SiH4(a) → SiH3(a) + H(a) on Si-terminated Mo3Si(110) predosed to a coverage of 17.7 F atoms/nm², periodic surface cell of 1.35 square nanometres by RPBE//rev-vdW-DF2 (remark: the barrier may be too high, as the path starts above the reactants' lowest state; the surface itself rearranges; the layer rearranges into a higher form than its reference, and a lower one may exist; it binds differently on the clean surface) => change in apparent activation energy relative to the clean surface, both measured from the gas phase 3.71 eV
one Re atom on a free-standing 1H-WS2 monolayer with an S tetravacancy, two adjacent sites vacant in both the top and bottom faces by RPBE on r²SCAN+rVV10 geometries (remark: the same calculation in r2SCAN+rVV10 missed its lab check; at its deepest site the atom has taken the place of one W, which it pushed off) => E_sheet + E_free atom − E_sheet+atom at the most stable site 4.17 eV, energy of the lowest-energy site referenced to the adatom on the pristine sheet -3.73 eV
Ga grain-boundary diffusion in fcc Rh along the Σ5 (210)[001] symmetric tilt boundary by RPBE (remark: the same calculation in r2SCAN missed its lab check) => migration barrier of the Ga_Rh–V_Rh complex in the [001] direction 1.07 eV, migration barrier of the Ga_Rh–V_Rh complex in the [1-20] direction 1.34 eV, Ga interstitial(cy) migration barrier along [001] 1.09 eV, Ga interstitial(cy) migration barrier along [1-20] 1.58 eV
MgO (magnesium monoxide), Au_Mg, charge +2, spin 1/2, about D4h symmetry, nucleus: Au with 6 O at 2.02 to 2.21 Å, part of the defect and with the most spin by r²SCAN on HSE06 geometries (remark: transition-metal guests' couplings missed their lab check; the orbital term is left out, and may be large) => isotropic hyperfine parameter a for ¹⁹⁷Au -52.5 MHz, gold-197 anisotropic hf parameter b (A∥ = a + 2b) 16.9 MHz
an In vacancy near the interface of amorphous HfO2 on amorphous In2O3, 3.0 Å into the amorphous In2O3 from interface 1 by TASK (remark: one site in one model; the glass itself may hold the carrier; includes a wider rearrangement of the stack; the same calculation in HSE06 missed its lab check) => Et − Ev (+1/-1), a-In2O3 0.93 eV, Et − Ev (-1/-3), a-In2O3 1.21 eV
bare RuO2(110) surface, reaction ZnEt2 → ZnEt* + Et* (dissociative adsorption), 1.18 nm² simulation cell by r²SCAN+rVV10 (remark: r2SCAN+rVV10's magnetism here may be an artefact) => Bader charge of the reacting Ru atom at the transition state 1.67 e, Bader charge of the reacting Zn atom at the transition state 1.02 e, Bader charge of the reacting C atom at the transition state -0.37 e
hydroxylated monoclinic ZrO2(001), with 7.5 bridging OH per nm², Al atom (in C4H10AlO; bonded to O and C, and to 3 O of the surface) of the adsorbed product of the step O-H* + AlMe2(OiPr) → O-AlMe(OiPr)* + CH4, coverage 0.93 per nm² by r²SCAN on r²SCAN+rVV10 geometries (remark: the product may have lower forms) => Bader atomic charge q(Al) in the electronic ground state 2.44 e, net Bader charge of the core-ionized aluminum atom, core-hole charge included 2.75 e, gain in QTAIM electron population of the adsorbate due to the core hole (exaggerates the charge transfer) 0.32
thermal ALD of NiSi from Ni(N,N'-dimethylacetamidinate)2 followed by SiH3CH3 on the Ni/Si-terminated NiSi(010) surface (cell axes ordered b < a < c), doses: 10 Pa for 2 s then 100 Pa for 10 s, with 5 s purges, Me-amd: N,N'-dimethylacetamidinate by a mean-field microkinetic model on RPBE//rev-vdW-DF2 (worse than guessing on published processes) (remark: this model missed its lab check; may include a sideways shift of the top layer, which this method favours; growth from the precursor alone may be false; the precursor already loosens a ligand as it lands; the model has no sink for the precursor's carbon, so any that stays limits growth; saturation is unsure, as dense layers rebuild the surface; unlimited, CVD-like growth from an endless supply of gas, off the film's composition, with solid C favoured; the amount may depend on the film's assumed reach) => net Ni atom uptake per ALD cycle at 300 °C 290 atoms/nm², net Si atom uptake per ALD cycle at 300 °C 180 atoms/nm², net Ni atom uptake per ALD cycle at 400 °C 9000 atoms/nm², net Si atom uptake per ALD cycle at 400 °C 4800 atoms/nm²
gaseous CdH, name: cadmium monohydride by binary-encounter-Bethe (BEB) theory on G0W0 levels//ωB97X-D3(BJ) (remark: this method missed its lab check) => maximum total ionisation cross section by electron impact 5.55 Å²
the reaction Ni(CO)4* → Ni(CO)3* + CO* on Ni-terminated δ-Ni2Si(100) (axes b < a < c) by rev-vdW-DF2 (remark: this method puts whole depositions too far uphill) => ΔE of reaction with adsorbates at infinite separation -1.90 eV
gaseous GeMe3(NHtBu), name: (tert-butylamino)trimethylgermane by binary-encounter-Bethe (BEB) theory on G0W0 levels//ωB97X-D3(BJ) (remark: not checked against measurements) => peak position of the electron-impact ionization cross section 70 eV
rearranged configuration of a-InGaZnO4 with surface OH after HCl adsorption at 5.2 molecules/nm², removal of one surface atom as H2O(g), in-plane supercell area: 1.16 nm2 by RPBE//r²SCAN+rVV10 (remark: not checked against measurements; a rebuilt layer, which a real surface needn't reach; an upper bound; one patch of a glass that a learned potential made) => removal energy of the most easily removed site found, with surface species providing any ligands 0.42 eV